Simulation summary

Within r2SCAN, [1-210](30-32) STGB of hcp Hf (remark: not checked against measurements; may depend on the cell's size) is found to have a work of decohesion to relaxed, pristine free surfaces of 3.21 J/m². Within HSE06 ΔSCF on r2SCAN+rVV10 geometries, a C atom (bonded to 3 H and C; one of 3 alike) of intact adsorbed AlEt3 on clean anatase TiO2(101) surface (θ = 0.86 nm⁻²) (remark: not checked against measurements; at best metastable, as a reacted form is lower) is found to have a C 1s XPS chemical shift vs. C bonded to 3 H and one C in gaseous triethylaluminium of -0.84 eV. a bilayer of PtSSe (S-Pt-Se from the bottom) in AbC BcA stacking (stacking listed bottom to top, anions in uppercase) was studied in rev-vdW-DF2 with spin-orbit coupling (remark: not checked against measurements), where its VB maximum position w.r.t. the vacuum above the slab (at 0.25 of the Γ→K segment) equals -5.133 eV, its layer 1 character of the valence-band maximum (bottom layer = 1) equals 61 %, its layer 2 character of the valence-band maximum (bottom layer = 1) equals 39 %, its vacuum-aligned CBM at fractional position 0.75 along Γ→K (top-side vacuum reference) equals -4.404 eV, its contribution of layer 1 from the bottom to the conduction band minimum equals 14 % and its contribution of layer 2 from the bottom to the conduction band minimum equals 86 %. Fe migration by the vacancy mechanism in ZrC in Fm-3m (on Zr's site, paired with a vacancy of Zr, rich limits set by the pure elements or spontaneous vacancies, ignoring other compounds) was studied in optB86b-vdW on r2SCAN geometries (remark: the same calculation in r2SCAN missed its lab check; a lower path may be missing; diffusion in real samples may be far faster), where its Q with thermal equilibrium vacancies (Zr-rich limit) equals 9.99 eV and its Q with thermal equilibrium vacancies (C-rich limit) equals 8.80 eV. An O atom (bonded to 3 Ga at 1.86 to 2.03 Å) in indium gallium oxide (amorphous, 1 In per 5 Ga) (no defects, quench #8) was studied in LAK on r2SCAN geometries (remark: such values missed their lab check; a learned potential made the glass), where its electric quadrupole coupling constant C_Q of the O-17 nucleus equals 4.22 MHz. Within r2SCAN+rVV10, the band of the bend of CH bonded to two C and O (mixed with the umbrella of CH3 bonded to C; 3 modes per cell) at the reacting site after the step O-SiMe3* + [AlMe2(OiPr)]2 → O-Al2Me3(OiPr)2* + SiMe4 (earlier: SiMe3(NMe2) binds at O-H and loses NMe2 as HNMe2) on (101)-oriented alpha-cristobalite SiO2 with 4.9 Q3 Si-OH surface sites per nm² (supercell cross-section 1.6 nm²) (remark: such values missed their lab check in r2SCAN+rVV10; the product may have lower forms) is found to have an ω_harm (intensity-weighted mean) of 1369 cm-1. Within HSE06, a Si atom occupying an Al lattice site neighboring a Zr atom occupying an Al lattice site in AlN (most favourable atomic arrangement for each defect charge) (remark: not checked against measurements) is found to have a V_rel (q = 0) of 6.9 Å^3, a formation energy sensitivity to equibiaxial tensile strain in the (001) plane for the defect with charge 0, ∂E_form/∂ε of -216 meV/%, a rate of change of the formation energy with uniaxial-stress tensile strain along [100], q = 0, lowest value over orientations of -101 meV/% and a dE_f/dε for uniaxial stress ∥ [100] (ε > 0 in tension, q = 0, max. over orientations) of -59 meV/%. the gas-phase abstraction Rh(MeCp)(chd) + CH3 → Rh(cyclo[CH2CHCHCHCHCH])(MeCp) + CH4 (chd: 1,3-cyclohexadiene) was studied in r2SCAN-D4//ωB97X-D3(BJ) (remark: the same calculation in ωB97M-V missed its lab check on transition metals' reaction enthalpies), where its heat of reaction ΔH at 298 K equals -85.5 kJ mol⁻¹. Within r2SCAN+rVV10, Nb_3 cluster on monolayer WS2 (most stable cluster geometry obtained, surface reaction not included) (remark: this method missed its lab check; the intact adatom is only metastable) is found to have an energy gain per atom on clustering of isolated adatoms (positive if clustering is favorable) of 1.70 eV and a detachment energy of one atom to an isolated adatom of 3.04 eV. Within ωB97M-V/SMD//B3LYP-D4 with no outer waters, [Zn(C6H6NO6)(H2O)2]− in water (distorted octahedral, singlet, ligand bound by 1 amine N and 3 carboxyl O; ligand, in any protonation state: nitrilotriacetate) is found to have a Wiberg bond index between Zn and the carboxyl O of the ligand of 0.12, a Wiberg index of the zinc–amine nitrogen bond of 0.10, a smallest WBI between Zn and a coordinated water molecule of 0.09 and a greatest Zn–Ow Wiberg index among the water ligands of 0.11. Within RPBE, an isolated zirconium adatom on TiN(111) with NH groups filling all nitrogen sites of the next growth layer (remark: the same calculation in r2SCAN+rVV10 missed its lab check on barriers; the adatom is metastable, as it's lower once it enters or rearranges the surface; it has partly or wholly broken a bond of the surface; an idealized termination) is found to have a lowest hopping diffusion barrier of 1.280 eV. aqueous etching of the Si–O linkage of the cluster Si(OH)3-OC(O)CH3, a model of deposited SiO2, by HF (3 additional explicit water molecules, 1 M etchant, associative mechanism) was studied in PBE0-D3(BJ)/SMD//B3LYP-D4 (remark: this method missed its lab check; the change with temperature is unreliable), where its lg(k/s⁻¹) per bond from Eyring theory at 80 °C and c(etchant) = 1 mol/L equals 5.4. the Al2Te3 analogue of monolayer α-In2Se3 (relaxed from a polar start, tetrahedral metal below and octahedral metal above) was studied in r2SCAN+rVV10 (remark: not checked against measurements), where its geometric thickness (between the outermost planes of atomic centers) equals 6.85 angstrom, its Δz of the middle anion above the metals' average equals 0.422 angstrom, its OOP 2D polarization (positive when pointing up) equals -12.67 pC/m and its ΔV (vacuum above minus vacuum below) equals -1.431 V. Within PBEsol, the band of the antisymmetric deformation of CH3 bonded to Si (the lower in wavenumber of 2 such; one mode per cell) at the reacting site after the step SiMe3* → SiMe2* + Me* (earlier: SiMe3(NMe2) dissociates at its bond to NMe2) on Ru(0001) (clean) (supercell cross-section 1.0 nm²) (remark: such values missed their lab check in r2SCAN+rVV10; the product may have lower forms) is found to have a band position (harmonic approximation) of 1244 cm-1. Within transition-state theory on r2SCAN+rVV10, the reaction Zn-O + NH3 → Zn-NH2 + H-O of one molecule with one Zn-O bond in InGaZnO4 with an amorphous structure (at one 1.97 Å bond picked for a low transition state, with the attacked Zn bonded to 5 O, and the leaving O to 2 Zn, 1 Ga and 1 In at angles of 91°, 104° and 148° to the bond) (remark: not checked against measurements; a learned potential made the glass; other bonds change too; the search is unsure in glasses with a metal; the attacked bond doesn't fully break; includes a lasting rearrangement of the glass; a higher saddle may lie on the way; no tunnelling or back reaction) is found to have a log10(r/s⁻¹) for the per-bond rate r at 400 °C and an equilibrium gas pressure of 1 bar of 4.6 and a log10(r/s⁻¹) for the per-bond rate r at 900 °C and an equilibrium gas pressure of 1 bar of 4.8. interstitial O near the a-SiO2/a-InGaZnO4 interface (model 2) (depth 1.1 Å in amorphous SiO2 measured from interface 2, bonds to 1 In and 1 O in the +1 charge state and to 3 In in the -2 state, Fermi energy at the VBM of a-InGaZnO4, referenced to molecular O2) was studied in r2SCAN (remark: one site in one model; its depth differs with its charge; not checked against measurements), where its defect formation energy in charge state +1 equals 0.88 eV.